When an ordered monolayer of the phosphonic acid C6H6F9O3P (R-PO(OH)2 → RPO3H* + H*, R = 1H,1H,2H,2H-perfluorohexyl, H* on a surface anion) on bare rutile TiO2(110) (2.61 molecules per nm², 1 per cell) is calculated with rev-vdW-DF2 (remark: not checked against measurements; sensitive to the slab's thickness), the reaction energy per molecule relative to the uncoated surface and gas-phase molecules (negative = favorable) is -2.96 eV and the energy change per unit area on reaction of the gas with the uncoated surface (negative if energy is released) is -7.7 eV/nm².

When SiH3CH3 on Si-terminated Mo3Si(110) with 3.7 preadsorbed N(CH3)2 per nm² (slab area 1.35 × 10⁻¹⁴ cm² per cell) is calculated with rev-vdW-DF2 (remark: this method missed its lab check on clean surfaces; the layer rearranges into a higher form than its reference, and a lower one may exist; the search may have missed a lower arrangement of the layer), the binding energy to the surface (negative if bound) is -1.04 eV and the change in adsorbate binding energy from the clean surface (positive = weakened, negative = strengthened) is 0.38 eV.

We ran r2SCAN on an O atom (of a hydroxyl; neighbours In at 2.21 Å (which has 5 O), In at 2.22 Å (4 O); H at 0.987 Å; 0.99 Å from the defect) at interstitial H (charge -1; as a hydroxyl; nearest metals In at 2.5 Å, In at 2.6 Å, In at 2.8 Å, In at 3.0 Å and In at 3.3 Å) in indium gallium oxide (amorphous, 3 In per 1 Ga) (remark: not checked against measurements; a learned potential made the glass; it may ionize in a larger cell; metals trap two of the electrons, and in HSE06 such forms are almost never as stable as charge +1; without the cell's charged background, about 0.2 eV higher per unit of positive charge; with the core hole its sign may differ) and found that its ΔE_B(O 1s, initial state) with respect to the pristine-film O average is 0.85 eV and its O 1s BE shift (initial state only, same atom, defective minus pristine) is 1.24 eV.

We ran PBEsol on a single W adatom on Ti-substituted Ta(110) (Ti in 1/4 of the top layer) (remark: the added element's arrangement is assumed) and found that its minimum adatom–Ta distance in the ground-state adsorption geometry is 2.47 Å, its vertical distance above the outermost atom of the clean surface, at the minimum-energy site is 1.65 Å, its q_Bader at the most stable adsorption site is -0.65 e and its abs(m_s) of the adatom from Hirshfeld partitioning, lowest-energy adsorption site is 0.00 μ_B.

When V substituting for Hf at the I2 intrinsic stacking fault on (0001) in hafnium (Hf) in P6_3/mmc, no. 194 is calculated with r2SCAN (remark: not checked against measurements), the segregation energy at the site closest to the fault plane (negative = bound) is -0.077 eV and the E_seg at the most stable site near the fault, negative for binding is -0.098 eV.

We ran r²SCAN-D4//ωB97X-D3(BJ) on the product complex formed when Ti(CH3CH(CH3)O)4 is protonolyzed by CH3OH in the gas phase to Ti(CH3CH(CH3)O)3(CH3O) and CH3CH(CH3)OH (singlet spin state) (remark: not checked against measurements) and found that its ΔH(298 K) relative to separated reactants is -41.8 kJ mol⁻¹.

We ran LAK on r²SCAN geometries on an O atom (bonded to 4 In; 2.75 Å from the defect) at interstitial H (charge -1; as a hydroxyl; nearest metals Zn at 2.2 Å, In at 2.3 Å, In at 2.6 Å, In at 2.8 Å and In at 3.4 Å) in amorphous In-Zn oxide (In:Zn = 5:1) (remark: such values missed their lab check; a learned potential made the glass; it may ionize in a larger cell; metals trap two of the electrons, and in HSE06 such forms are almost never as stable as charge +1) and found that its C_Q (e²qQ/h) of ¹⁷O is -2.00 MHz.

We ran r2SCAN on wurtzite AlN with Be on 16.7% of the cation sites and Ti on 16.7% of the cation sites (stress-free, one quasi-random Al32Be8Ti8N48 cell, lowest unconstrained path found for polarization reversal in 48 formula units) (remark: not checked against measurements) and found that its switching barrier E_b is 58.0 meV per formula unit.

We ran harmonic transition-state theory on RPBE//rev-vdW-DF2 on the conversion of adsorbed CHCCCHCHO and adsorbed oxygen into adsorbed CHCCCHCO and adsorbed OH on Ir(100) (remark: a lower minimum than the products' lies just after the saddle) and found that its base-10 logarithm of the per-site reverse rate constant in s⁻¹ at 300 °C and unit coverages is -1.7.

When S-covered Ru(10-10) at a coverage of 4.4 S atoms/nm², starting from the clean surface (periodic surface cell, 0.92 nm² in area) is calculated with r²SCAN+rVV10 (remark: from a provisional projection; r2SCAN+rVV10's magnetism here may be an artefact), the arithmetic mean of the S-Ru ICOHP over added S atoms bonded to 4 Ru is -2.64 eV and the mean BO(S–Ru) by ICOBI, added S bonded to 4 Ru is 0.42.

When gaseous GeH3Br is calculated with ωB97X-D3(BJ), the electric dipole moment is 1.96 D.

When Nb_4 on clean GaN(10-10) (minimum-energy configuration found, non-reacted with the surface) is calculated with HSE06+D3(BJ)//r²SCAN+rVV10 (remark: the same calculation in r2SCAN+rVV10 missed its lab check; rests on an intact structure that is metastable against reacting with the surface; the flat form isn't level), the energy cost of dividing into two surface-bound clusters with 2 and 2 atoms is 1.97 eV.

We ran RPBE + transition-state theory with a kT/h prefactor on a Si DB backed by three O atoms near the Si0.75Ge0.25(110)/SiO2 interface, Si0.75Ge0.25 strained to Si (4.3 Å into the amorphous SiO2 from interface 2, total charge 0, reaction: Si-H → bare Si + H on a nearby anion) (remark: one path at one site in one model; the same calculation in HSE06 missed its lab check) and found that its log10(k_f/s⁻¹) with zero-point energy correction at 125 °C is -29.8 and its log10(k_f/s⁻¹) with zero-point energy correction at 400 °C is -12.1.

We ran TASK on r²SCAN geometries on In2O3 (Ia-3) with Ce on 3.12% of the In sites (9.5×10²⁰ cm⁻³) (periodic array of neutral dopants, site beside 6 O, at the undoped r2SCAN lattice, site symmetry 2, no spin-orbit coupling) (remark: not checked against measurements; another form is close in energy, and other methods may prefer it; one dopant per cell can't show mixed charge states; dopant states pin the Fermi level, so the carrier count is an estimate) and found that its number of free electrons donated by each dopant atom is 0.34.

When technetium replacing zirconium in m-zirconia (charge 0, spin 3/2, about C1 symmetry, nucleus: Zr with 7 O at 2.05 to 2.26 Å, 3.19 Å from the atom with the most spin) is calculated with PBEsol on HSE06 geometries (remark: not checked against measurements), the e²qQ/h (⁹¹Zr) is -19.4 MHz.

We ran RPBE//rev-vdW-DF2 on the reaction Si3H8* → SiH3SiH2* + SiH3* on Co/Si-terminated CoSi(100) precovered with 4.3 PF3 per nm² (1.17 nm² cell) (remark: only an estimate, as no saddle converged) and found that its barrier height from the adsorbed reactant to the transition state is 1.68 eV, its activation barrier for the back reaction starting from separately adsorbed products is 1.50 eV, its transition-state energy referenced to the vapor-phase reactant is 1.76 eV and its transition-state energy relative to that on the clean surface, both referenced to the gas phase is 3.42 eV.

We ran HSE06 on r²SCAN+rVV10 geometries on Ga-La co-doped h-BN-like AlN (16.7% Ga, 16.7% La of cation sites), constrained to be planar (zero stress, one Al32Ga8La8N48 special quasirandom structure (SQS)) (remark: not checked against measurements) and found that its E_VBM − E_VBM(wurtzite), aligned at the anions is 0.41 eV and its lowest unoccupied level relative to that of the wurtzite phase, aligned at the anions is -0.24 eV.

We ran r²SCAN+rVV10 on the etch step (*Ge)GeCl3 → *GeCl + GeCl2(g) (GeCl2 leaving; once the site has reacted with 2 HCl) on Si0.5Ge0.5(100)-(2×1), with one Cl on each dimer atom (at the Ge that starts bonded to Cl at 2.15, Cl at 2.15, Cl at 2.16 and Ge at 2.49 Å, whose 2.15 Å bond breaks, whose 2.49 Å bond breaks, 1.22 nm² cell) (remark: includes the strain of a crowded layer; one random arrangement of the alloy; so low a frequency is only rough) and found that its TS imaginary frequency (lower bound) is 74 cm^-1.

We ran r²SCAN+rVV10//rev-vdW-DF2 on the reaction NiCp2* → Ni(Cp)* + (Cp)* on Ni/Si-terminated NiSi(111) precovered with 2.6 H per nm² (1.54 nm² cell) (remark: the same calculation in rev-vdW-DF2 missed its lab check on clean surfaces' barriers; any barrier to entering the layer is left out; DFT didn't follow the whole path) and found that its transition-state energy referenced to the vapor-phase reactant is 0.09 eV.

When a Ga atom (neighbours O at 1.85, 1.86, 1.89, 1.91 and 2.05 Å; nearest metal Ga at 2.79 Å; 2.59 Å from the defect) at interstitial H (charge +1; as a hydroxyl; nearest metals Ga at 2.3 Å, Ga at 2.6 Å, Ga at 2.8 Å, Ga at 2.8 Å and Ga at 2.8 Å) in indium gallium oxide (amorphous, 1 In per 5 Ga) is calculated with HSE06 on r²SCAN geometries (remark: such values missed their lab check; a learned potential made the glass), the ⁷¹Ga quadrupole coupling C_Q (eQV_zz/h) is -5.3 MHz and the quadrupole asymmetry parameter η is 0.47.

We ran r²SCAN-D4/SMD//B3LYP-D4 with no outer waters on the aqueous conversion of [BiBr(H2O)7]²⁺ (dodecahedral, singlet) to [BiBr(H2O)6]²⁺ (pentagonal bipyramidal, singlet) (liquid water as the balancing species) (remark: not checked against measurements) and found that its standard Gibbs free energy change at 25 °C is 8.9 kJ mol⁻¹.

When near-interface C_O plus H in an a-HfO2/a-InGaZn4O7 stack (distance from interface 1 into the amorphous HfO2: 0.2 Å) is calculated with HSE06 (remark: one site in one model; the passivant doesn't stay bonded at the defect), the net spin moment, q = +2 is 1 μ_B and the largest Hirshfeld atomic magnetic moment, on C, in charge state +2 is 0.53 μ_B.

We ran r²SCAN+rVV10 on Ru on Pt(111)-supported pseudomorphic bilayer Ag (one adatom) (remark: this method missed its lab check on metal adatoms; the slab's magnetism may be an artefact; the added element's arrangement is assumed) and found that its adatom binding energy relative to the free atom (negative = bound) is -2.707 eV.

We ran LDA on Mg-Si co-doped h-BN-like GaN (16.7% Mg, 16.7% Si of cation sites), constrained to be planar (epitaxial constraint: wurtzite-phase (0001), biaxial strain 0%, single quasirandom configuration, Ga32Mg8Si8N48) (remark: not checked against measurements) and found that its lattice parameter a is 3.143 Å and its cell length c is 4.855 Å.

We ran harmonic transition-state theory on rev-vdW-DF2 on the reaction Rh(acac)(CO)2* → Rh(acac)(CO)* + CO* on Rh(211) precovered with 7.9 O per nm² (1.78 nm² cell, acac: acetylacetonate) (remark: this method missed its lab check on clean surfaces' barriers; may be too fast, as any rise to the separated fragments isn't counted) and found that its decadic logarithm of the reactive sticking coefficient at 300 °C in the absence of blocking by the layer is -1.0.

We ran r²SCAN+rVV10 on the ligand transfer F* + AlCl2(CH3) → Cl* + AlFCl(CH3), which hands Cl to a top Sn atom (originally bonded to 5 O and 1 F) on fluorinated rutile SnO2 (110) facet with 9.3 × 10¹⁴ F atoms/cm² (periodic surface cell, 1.29 nm² in area) (remark: sensitive to the slab's thickness) and found that its transition-state Bader charge of the reacting F atom is -0.79 e, its transition-state Bader charge of the reacting Al atom is 2.47 e and its transition-state Bader charge of the reacting Cl atom is -0.61 e.

When Zr(CH3CH(CH2)CH3)Br3 adsorbed on Al-terminated D023-ZrAl3(110) is calculated with optB88-vdW//rev-vdW-DF2 (remark: the same calculation in rev-vdW-DF2 missed its lab check), the energy of formation from Zr(s), HBr(g), CH4(g) and H2(g) is -4.37 eV.

When a phosphorus-on-indium antisite defect complexed with an indium monovacancy in zinc-blende indium phosphide in F-43m, no. 216 (charge -1, Cs symmetry, local vibrational mode: the highest of 10 found about its light atoms, mainly a stretch of P-P) is calculated with PBEsol at r²SCAN's lattice (remark: further local modes may be missing), the ω_harm (64-site cell, 1 k-point) is 405 cm^-1.

When the reaction Zn-O + HF → Zn-F + H-O of one molecule with one Zn-O bond in a-ZnSnO3 (reaction at one typical 1.99 Å bond, where the attacked Zn has 4 O ligands and the departing O binds 4 Zn at 90°, 109° and 113° to that bond) is calculated with r²SCAN+rVV10 (remark: a learned potential made the glass; other bonds change too; the molecule falls apart with no barrier), the ZPVE contribution to the reaction energy ΔE_r (w.r.t. the gas-phase reactant and guest-free glass) is 0.12 eV.

When the reaction O-H* + SiCl4 → O-SiCl3* + HCl (first ligand exchange) on hydroxylated β-Ga2O3(010) bearing 5.8 terminal and 5.8 bridging OH groups per nm² (simulation box cross-sectional area: 1.37 nm2) is calculated with rev-vdW-DF2//r²SCAN+rVV10 (remark: r2SCAN+rVV10 missed its lab check on barriers; a higher saddle may lie on the way), the barrier height measured from the separated reactants is -0.26 eV and the reverse reaction barrier, measured from an intermediate is 0.91 eV.

When a Zn atom (bonded to 4 O; 2.87 Å from the defect) at interstitial H (charge +1; as a hydroxyl; nearest metals Zn at 2.2 Å, Zn at 2.5 Å, In at 2.7 Å, In at 2.8 Å and Zn at 2.8 Å) in amorphous In-Zn oxide (In:Zn = 1:3) is calculated with LAK on r²SCAN geometries (remark: such values missed their lab check; a learned potential made the glass), the ⁶⁷Zn quadrupolar coupling constant C_Q is -18.3 MHz.

When regular Al-O bond near the a-Al2O3/a-SiO2 interface (0.6 Å into the amorphous Al2O3 from interface 1, total charge 0, reaction: among the atoms of Al-O + HF, a step that breaks Al-O, Al-O, Al-F and O-H and forms Al-F, Al-F, O-H and O-H) is calculated with r²SCAN+rVV10 + transition-state theory with a kT/h prefactor (remark: one path at one site in one model; a more direct path may be much lower; not checked against measurements), the log10(k_f/s⁻¹) with zero-point energy correction at 125 °C is -20.1, the log10(k_f/s⁻¹) with zero-point energy correction at 400 °C is -6.4, the log10(k_rev/s⁻¹) with zero-point energy correction at 125 °C is -14.6 and the log10(k_rev/s⁻¹) with zero-point energy correction at 400 °C is -3.1.